Calculated properties

| formula | space group | method | result |
|---|---|---|---|
| Sb2 Sc3 Te1 | C2/c | SCAN+rVV10 | density of states within about 0.4 eV of the Fermi level 0.429 states/eV per atom |
| NbVN2 | P-6m2 | vdW-DF | density of states within about 0.4 eV of the Fermi level 0.236 states/eV per atom; energy relative to the Imm2 order 16.98 meV/atom |